crystal; space group; functional; result
MgRhPdSn; F-43m; DFT (r2SCAN); "plasma frequency ωp 6.35 eV; Fermi-surface rms average of vF 6.80 ×10⁵ m/s; ρλ 8.83 ×10⁻¹⁶ Ω m²"
PtSc₇Cl₁₂; R3̄; hybrid DFT (HSE06); largest sphere-integrated Sc moment magnitude 0.60 μ_B